DFT results

With PBEsol, we obtain for the (110) surface of Pd8Zn2Sb (space group C2/m) (3.9 Å film) a surface formation energy of 1.76 J m-2.
With PBEsol, we obtain for the (001) surface plane of pyrite-type GeN₂ (space group Pa3̄) (9.4 Å thick film) an ionisation energy of 4.96 eV.